Computed values

amorphous W45N30O25, melt-quenched; PBEsol (remark: not fully relaxed; a learned potential made the glass); density 11.9 g/cm³
solid Mg(tmeda)(hfac)2, molecular crystal, space group C2/c, Z = 2 in the primitive cell; rev-vdW-DF2; density 1.626 g/cm³; lattice constant along the unique axis 14.535 Å
t-phase ZrO2 (P42/nmc) with 3.12% Sr (cation-site basis) and 1.56% compensating O vacancies (O-site basis), relaxed lattice parameters and positions (zero stress), one Zr31SrO63 SQS, no configurational averaging; r2SCAN+rVV10; density 6.020 g/cm³; effective polar phonon frequency 198 cm-1
P42/nmc HfO2 with 6.25 cation% Si layered plane by plane into adjacent cation planes normal to the polar phase's b-axis, Hf30Si2O64 cell at its equilibrium lattice parameters; r2SCAN+rVV10; density 10.254 g/cm³; effective polar phonon frequency 184 cm-1
wurtzite AlN doped with 33.3% In on the cation sites, (0001) film, -2% biaxial strain, one Al32In16N48 SQS; r2SCAN+rVV10; density 5.048 g/cm³; effective polar phonon frequency (perpendicular to c) 612 cm-1; effective polar phonon frequency (along c) 575 cm-1
wurtzite GaN doped with 33.3% Sc on the cation sites, (0001) film, -2% biaxial strain, one Ga32Sc16N48 SQS; r2SCAN+rVV10; density 5.228 g/cm³; effective polar phonon frequency (perpendicular to c) 558 cm-1; effective polar phonon frequency (along c) 505 cm-1
a-Ru45Ta30C25, quenched from the melt; PBEsol (remark: a learned potential made the glass); density 13.2 g/cm³
wurtzite GaN doped with 16.7% Yb on the cation sites, relaxed lattice parameters and positions (zero stress), one Ga40Yb8N48 SQS, no configurational averaging; r2SCAN+rVV10; density 6.916 g/cm³; effective polar phonon frequency (perpendicular to c) 528 cm-1; effective polar phonon frequency (along c) 478 cm-1
solid C8H12O8Si (SMILES CC(=O)O[Si](OC(C)=O)(OC(C)=O)OC(C)=O), molecular crystal, space group P-421c, 2 formula units per primitive cell; rev-vdW-DF2; density 1.522 g/cm³; lattice constant a 7.181 Å; lattice constant c 11.181 Å; lowest optical phonon wavenumber at Γ 37 cm-1
solid Ir(C5Me5)(allyl)(C2F5) (C2F5 has SMILES F[C-](F)C(F)(F)F), molecular crystal, space group P-1, Z = 4 in the primitive cell; rev-vdW-DF2; density 2.163 g/cm³
Ti-doped monoclinic HfO2 (P21/c) with 12.5% of cation sites substituted, Hf28Ti4O64 SQS supercell, one configuration, matched to the polar phase's (111) plane at +2% biaxial strain, own lowest-energy orientation; r2SCAN+rVV10; density 9.904 g/cm³; effective polar phonon frequency 326 cm-1
wurtzite GaN doped with 25% Lu on the cation sites, relaxed lattice parameters and positions (zero stress), one Ga36Lu12N48 SQS, no configurational averaging; r2SCAN+rVV10; density 7.340 g/cm³; effective polar phonon frequency (perpendicular to c) 521 cm-1; effective polar phonon frequency (along c) 462 cm-1
Be/Hf co-substituted wurtzite GaN with cation-site fractions of 25% Be and 25% Hf, relaxed lattice parameters and positions (zero stress), one Ga24Be12Hf12N48 SQS, no configurational averaging; r2SCAN+rVV10; density 7.085 g/cm³; effective polar phonon frequency (perpendicular to c) 514 cm-1; effective polar phonon frequency (along c) 388 cm-1
polar orthorhombic (Pca21) ZrO2 with Dy on 18.8% of the cation sites and compensating vacancies on 4.69% of the O sites, stress-free, one quasi-random Zr26Dy6O61 cell; r2SCAN+rVV10 (remark: the polar phase is strongly distorted; a more distorted form of the stress-free polar phase is lower); density 6.450 g/cm³; effective polar phonon frequency 264 cm-1
Ca/Ti co-substituted wurtzite GaN with cation-site fractions of 12.5% Ca and 12.5% Ti, relaxed lattice parameters and positions (zero stress), one Ga36Ca6Ti6N48 SQS, no configurational averaging; r2SCAN+rVV10; density 5.301 g/cm³; effective polar phonon frequency (perpendicular to c) 513 cm-1; effective polar phonon frequency (along c) 477 cm-1
amorphous Hf41Si11N48, without spin; PBEsol on rescaled r2SCAN cells (remark: not checked against measurements; a learned potential made the glass); density 10.03 g/cm³
solid Ru(C5F5)(C5H5) (C5F5 has SMILES Fc1c(F)c(F)[c-](F)c1F), molecular crystal, sp. gr. P21/m, Z(primitive) = 2, assumed isotypic with the Fe analogue; rev-vdW-DF2; density 2.275 g/cm³; lattice constant along the unique axis 10.536 Å; lowest optical phonon wavenumber at Γ 19 cm-1
cubic Cu (Fm-3m, cubic), C atoms dispersed at random in the lattice interstices, defect-to-lattice-site ratio 2.9:100; PBEsol; density 9.12 g/cm³; volume change from the perfect crystal with as many sites (uncertain by 0.5 points or more) 2.7 %
trigonal Ta2N (P-3m1, trigonal), sulfur atoms randomly occupying nitrogen lattice sites, 3.0 defects per 100 lattice sites, i.e. 9% of the N sublattice; PBEsol; density 15.5 g/cm³; volume change from the perfect crystal with as many sites (uncertain by 0.5 points or more) 2.2 %
monoclinic HfO2 of space group P21/c doped with Al at a 6.25% cation-site fraction and F at a 3.12% anion-site fraction, relaxed lattice parameters and positions (zero stress), one Hf30Al2O62F2 SQS, no configurational averaging; r2SCAN+rVV10; density 9.812 g/cm³; effective polar phonon frequency 341 cm-1
Pca2₁ ZrO2 with 6.25% Pr on cation sites, compensated by vacancies on 1.56% of O sites, relaxed lattice parameters and positions (zero stress), one Zr30Pr2O63 SQS, no configurational averaging; r2SCAN+rVV10; density 6.058 g/cm³; effective polar phonon frequency 293 cm-1
(Al, Ta)-codoped t-ZrO2 (P42/nmc) with dopants on 12.5% and 12.5% of cation sites, respectively, relaxed lattice parameters and positions (zero stress), one Zr24Al4Ta4O64 SQS, no configurational averaging; r2SCAN+rVV10 (remark: the tetragonal cell is distorted, and is tetragonal only on average); density 6.337 g/cm³
wurtzite GaN doped with 33.3% Gd on the cation sites, (0001) film, +2% biaxial strain, one Ga32Gd16N48 SQS; r2SCAN+rVV10; density 6.845 g/cm³; effective polar phonon frequency (perpendicular to c) 450 cm-1; effective polar phonon frequency (along c) 371 cm-1
wurtzite AlN with substitutional Ca on 18.8% of cations, charge-compensated by N vacancies on 6.25% of the N sublattice, relaxed lattice parameters and positions (zero stress), one Al39Ca9N45 SQS, no configurational averaging; r2SCAN+rVV10; density 3.127 g/cm³; effective polar phonon frequency (perpendicular to c) 565 cm-1; effective polar phonon frequency (along c) 419 cm-1
wurtzite Al0.75Sc0.25N with Ga on 16.7% of the cation sites, (0001) film at +2% biaxial strain, one quasi-random Al28Sc12Ga8N48 cell; r2SCAN+rVV10; density 3.762 g/cm³; effective polar phonon frequency (perpendicular to c) 582 cm-1; effective polar phonon frequency (along c) 475 cm-1
Sc-substituted wurtzite AlN (41.7% of all cation sites) with substitution limited to every second c-plane cation layer, Al28Sc20N48 cell at its equilibrium lattice parameters; r2SCAN+rVV10; density 3.372 g/cm³; effective polar phonon frequency (perpendicular to c) 594 cm-1; effective polar phonon frequency (along c) 519 cm-1
tetragonal (P42/nmc) Hf0.5Zr0.5O2, clamped to the polar phase's (001) plane at -3% biaxial strain, in its own lowest orientation, one quasi-random Hf16Zr16O64 cell; r2SCAN+rVV10; density 8.503 g/cm³; effective polar phonon frequency 213 cm-1
Pca2₁ ZrO2 with 6.25% Sr on cation sites, compensated by vacancies on 3.12% of O sites, (001) film, +2% biaxial strain, one Zr30Sr2O62 SQS; r2SCAN+rVV10; density 5.724 g/cm³; effective polar phonon frequency 272 cm-1
a-AlN, over 5 realizations of a 108-atom cell; r2SCAN+rVV10 (remark: a learned potential made the glass); density 3.12 g/cm³
solid Ga(C13H35N3Si3)Cl (C13H35N3Si3 has SMILES C[Si](C)(C)[N-]CCN(CC[N-][Si](C)(C)C)[Si](C)(C)C), molecular crystal, sp. gr. P21/c, Z(primitive) = 4, assumed isotypic with the Al analogue; rev-vdW-DF2; density 1.285 g/cm³; lattice constant along the unique axis 10.148 Å
monoclinic (P21/c) ZrO2 with Y on 3.12% and Ga on 3.12% of cation sites and compensating vacancies on 1.56% of O sites, relaxed lattice parameters and positions (zero stress), one Zr30YGaO63 SQS, no configurational averaging; r2SCAN+rVV10; density 5.765 g/cm³; effective polar phonon frequency 343 cm-1
Ge-doped monoclinic Hf0.5Zr0.5O2 (P21/c) with 18.8% of cation sites substituted, relaxed lattice parameters and positions (zero stress), one Hf13Zr13Ge6O64 SQS, no configurational averaging; r2SCAN+rVV10 (remark: the monoclinic phase is strongly distorted); density 7.577 g/cm³; effective polar phonon frequency 337 cm-1